* Si(100)-(2×1), with one H on each dimer atom, etch step (*Si)2(*SiH)SiH + HBr(g) → (*Si)2(*SiH)SiBr + H2(g) (HBr replacing H), 1.18 nm² cell: HSE06-D3(BJ)//r2SCAN+rVV10 (remark: r2SCAN+rVV10 missed its lab check on barriers) ΔE‡ relative to the adsorbed state 1.14 eV, transition-state energy relative to the separated reactants 0.89 eV, activation energy of the reverse reaction, measured from the adsorbed products 1.89 eV, overall barrier height with desorption, max(E_j − E_i) for state j after state i 1.14 eV
* methylated amorphous SiO2 (a model of SiOCH), with 2.8 Si-CH3 and 1.4 OH per nm², carrying the product of O-H* + Ru(PhEt)(Et-chd) → O-Ru(PhEt)(Et-chd·H)*, reaction Ru(PhEt)(Et-chd·H)* + H2 → Ru(Et-chd·H)(H2)* + PhEt (with further changes of bonds), surface cell area 1.45 nm²: HSE06-D3(BJ)//r2SCAN+rVV10 (remark: not checked against measurements; a lower path may exist; a structure isn't fully relaxed; an unconfirmed saddle; one patch of a glass that a learned potential made; the saddle may be that of another motion; the slab may have a lower form) ΔE‡ (from the adsorbed state) 1.16 eV, transition-state energy relative to the separated reactants 1.09 eV
* Si0.5Ge0.5(100)-(2×1) surface, each dimer atom capped by one H, etch step (*Ge)2(*SiH)Ge(OH) + H2O(g) → (*Ge)2Ge(OH)2 + *SiH2 (H2O breaking the Ge-Si dimer bond), 1.22 nm² supercell: r2SCAN+rVV10 (remark: this method missed its lab check on barriers; one random arrangement of the alloy) ΔE‡ relative to the adsorbed state 1.43 eV, transition-state energy relative to the separated reactants 0.93 eV, reverse activation barrier, E_a,rev 1.34 eV
* β-Si3N4(0001) with 6.0 × 10^14 cm⁻² NH2 and 6.0 × 10^14 cm⁻² NH, etch step (*N)Si(OH)3 + H2O(g) → *NH + Si(OH)4(g) (H2O breaking the last Si-N back bond; once the site has reacted with 2 H2O), 1.50 nm² supercell: rev-vdW-DF2//r2SCAN+rVV10 (remark: r2SCAN+rVV10 missed its lab check on barriers) ΔE‡ relative to the adsorbed state 1.67 eV, transition-state energy relative to the separated reactants 1.16 eV, activation energy of the reverse reaction, measured from the adsorbed products 2.36 eV